DFT results

r²SCAN gives H diffusing interstitially in Ta2C in P-3m1 ((001) in-plane diffusion, highest-lying saddle configuration, hydrogen neighboured by 3 Ta) a shortest H-Ta distance of 1.80 Å, a distance of H from the nearest ideal Ta site of 1.72 Å and a length of H's hop of 1.88 Å. r²SCAN gives H_{i} in Ta2N in P-31m (ground-state configuration, H adjacent to 6 Ta and 2 N) a shortest H-Ta distance of 2.17 Å, a shortest H-N distance of 2.49 Å and a distance of H from the nearest ideal Ta site of 2.16 Å.